Formula & System & Functional & Remark & Result \\
\hline
clean Ge(111)-2×2 adatom surface & reaction GaCl3(g) → GaCl2* + Cl* (dissociative adsorption; GaCl2 goes to the Ge rest atom and Cl to the Ge adatom) at an adatom and the nearest rest atom (bare Ge and bare Ge), 1.66 nm² cell & RPBE//r2SCAN+rVV10 & not checked against measurements & adsorption energy of the reactant before it reacts (negative values mean binding) -0.81 eV; energy change on going from the separated reactants to the product -0.72 eV \\
otherwise H-saturated 3C-SiC(001)-2×1 slab & reaction SiH3CH3(g) → SiH2CH3* + H* (dissociative adsorption) at the two atoms of one dimer (bare Si and bare Si), 1.52 nm² cell & HSE06-D3(BJ)//r2SCAN+rVV10 & not checked against measurements & adsorption energy of the reactant before it reacts (negative values mean binding) -0.89 eV; energy change on going from the separated reactants to the product -3.41 eV \\
β-Si₃N₄(0001) terminated with 6.0 NH₂ and 6.0 NH groups per nm² & reaction Cr(CO)6 → Cr(CO)5* + CO (neutral ligand's displacement), 1.50 nm² cell & ωB97M-V//r2SCAN+rVV10 & not checked against measurements & adsorption energy of the reactant before it reacts (negative values mean binding) -0.45 eV; reaction energy ΔE, separated reactants → separated products 0.21 eV; pre-desorption reaction energy, from separated reactants to adsorbed products 0.13 eV; energy of desorption of the gaseous product 0.08 eV \\
OH-terminated α-cristobalite SiO₂(101), 4.9 single SiOH/nm² & reaction O-H* + V(NEtMe)4 → O-V(NEtMe)3* + HNEtMe (first ligand exchange), 1.63 nm² cell & r2SCAN+rVV10 & not checked against measurements & adsorption energy of the reactant before it reacts (negative values mean binding) -1.07 eV; energy of the separated products relative to the separated reactants, at the best site found -1.45 eV \\
Si(110) surface with each topmost Si atom bonded to one F atom & etch step (*Si)(*SiF)2SiF + F2(g) → (*Si)(*SiF)SiF2 + *SiF2 (F2 breaking the Si-Si chain bond), 1.25 nm² cell & HSE06-D3(BJ)//r2SCAN+rVV10 with a ωB97M-V cluster correction & not checked against measurements & ΔE_ads prior to reaction (< 0 when bound) -0.08 eV \\
hydroxylated hexagonal La2O3(0001), with 10.0 OH per nm² & reaction O-Zr(NEtMe)3* + H2O → O-Zr(NEtMe)2(OH)* + HNEtMe (co-reactant's ligand exchange; following O-H* + Zr(NEtMe)4 → O-Zr(NEtMe)3* + HNEtMe; the grafted Zr is bonded to one O and one OH of the surface), 1.20 nm² cell & r2SCAN+rVV10 & not checked against measurements & adsorption energy of the reactant before it reacts (negative values mean binding) -0.86 eV; reaction energy ΔE, separated reactants → separated products -0.27 eV; pre-desorption reaction energy, from separated reactants to adsorbed products -1.47 eV; energy of desorption of the gaseous product 1.21 eV \\
hydroxylated monoclinic HfO₂ (1̄11) with terminal and bridging OH densities of 2.3 and 2.3 nm⁻² respectively & reaction O-H* + SiH2(NHtBu)2 → O-SiH2(NHtBu)* + tBuNH2 (first ligand exchange), 1.31 nm² cell & rev-vdW-DF2//r2SCAN+rVV10 & not checked against measurements; a more strongly bound state lies off this path; the gas binds more strongly elsewhere, from where a barrier would be higher & ΔE_ads of the pre-reaction complex (negative when bound) -1.15 eV \\